First-principles data

## GST124 (GeSb$_2$Te$_4$) in R$\bar{3}$m, temperature: 300, grain: 20, mass of: Ge, mass: 24.3
Boltzmann equation in PET-MAD, on a structure that the potential relaxed and DFT didn't, with Ge's mass set to 24.3 results
Λ$_{50}$ at 300 K (phonon BTE, MLIP, mass of one element changed): 18.2 nm
mean phonon thermal conductivity for 20 nm grains at 300 K from the Boltzmann transport equation with a machine-learned interatomic potential and a modified mass for one atomic species: 0.84 W/(m K)